When AcGaF6 in R-3m is calculated with r2SCAN+SOC, the theoretical minimum vertical band gap is 7.182 eV.